DFT results

Formula; Case; Functional; Remark; Lower limit of log10 of the uptake rate on Ru(0001) over that on SiOCH (150 °C); Lower limit of log10 of the uptake rate on Ru(0001) over that on SiOCH (250 °C); Lower limit of log10 of the uptake rate on Ru(0001) over that on SiOCH (350 °C); Upper limit of log10 of the uptake rate on Ru(0001) over that on SiOCH (150 °C); Upper limit of log10 of the uptake rate on Ru(0001) over that on SiOCH (250 °C); Upper limit of log10 of the uptake rate on Ru(0001) over that on SiOCH (350 °C)
bare Ru(0001) vs. methylated amorphous SiO2 standing in for SiOCH, σ(Si-CH3) = 2.8 nm⁻², σ(OH) = 1.4 nm⁻²; "initial uptake of (1-ethyl-1,4-cyclohexadiene)(ethylbenzene)ruthenium after the inhibitor trimethoxy(propyl)silane (100 Pa; a layer with a one-molecule gap in each cell wherever it stays), gas-phase precursor at a pressure of 10 Pa"; transition-state theory on rev-vdW-DF2//r2SCAN+rVV10 (no better than guessing on published processes); "this method missed its lab check on sticking probabilities; first steps on ideal surfaces, not a film's selectivity; one patch of a glass that a learned potential made; the limits are for a further step that takes 1 s or no time; the slab may have a lower form; this approach missed its lab check on selectivity; uptake on Ru(0001) may be too high; uptake on SiOCH may be too low"; 13.2; 11.9; 10.8; 15.8; 16.6; 16.1